formula & system & method & remark & result \\
\hline
m-hafnium oxide & substitutional P on the O site (PO), 3-fold Hf-coordinated O site, mean distance 2.08 Å, total magnetic moment 0 μB for q = +7 and 1 μB for q = +6 & r²SCAN & it has rearranged away from the named sites; one charge is never the lowest (negative U); an unsure charge correction; such values missed their lab check & relaxation energy in charge state +7, from the equilibrium geometry of charge state +6 2.27 eV; Huang-Rhys parameter for charge state +7, from the relaxed geometry of charge state +6 61; ħΩ (charge +7, +7/+6 configuration coordinate) 34 meV; relaxation energy in charge state +6, from the equilibrium geometry of charge state +7 1.47 eV; Huang-Rhys parameter for charge state +6, from the relaxed geometry of charge state +7 34; ħΩ (charge +6, +7/+6 configuration coordinate) 39 meV \\
β-silicon nitride & H–P complex ($\mathrm{H_{i}}$–$\mathrm{P_{Si}}$), total spin moment of 0 μB in the +2 charge state and 1 μB in the +1 charge state, with a metastable structure in the +1 charge state & DD-r2SCAN & one charge is never the lowest (negative U); the pair isn't bound at some charges; such values missed their lab check & relaxation energy in charge state +2, from the equilibrium geometry of charge state +1 2.05 eV; Huang-Rhys parameter for charge state +2, from the relaxed geometry of charge state +1 32; ħΩ (charge +2, +2/+1 configuration coordinate) 60 meV; relaxation energy in charge state +1, from the equilibrium geometry of charge state +2 1.16 eV; Huang-Rhys parameter for charge state +1, from the relaxed geometry of charge state +2 19; ħΩ (charge +1, +2/+1 configuration coordinate) 54 meV \\